DFT results

At the PBEsol level, tetragonal MoB(110) (6.5 Å film) (remark: doubtful: it includes the strain energy of another functional's geometry) shows an E_surf of 3.13 J/m².

At the PET-OMat-S (machine-learned potential) level, neutral antisite Pt on the Fe sublattice (Pt(Fe)) in tetragonal Co2 Fe1 Ni4 Pt1 (P-4m2) (32-atom cell, from the pure elements) shows a ΔEf of -0.02 eV.

According to PBE, tetragonal ordered AlP₀.₈As₀.₂ (I-4) has a lowest ω_opt(Γ) (< 0 if imaginary) of 138.0 1/cm, a mean high-frequency relative permittivity of 8.417 and a mean long-wavelength refractive index of 2.901.

At the r2SCAN level, neutral antisite In on the Ga sublattice (In(Ga)) (site 5 of 5) in trigonal ordered In₀.₃₇₅Ga₀.₆₂₅N (P3m1) (48-atom cell) shows a mean radial displacement of the defect's first coordination shell (positive outward) of 0.159 angstrom and a max. displacement of host atoms of 0.166 angstrom.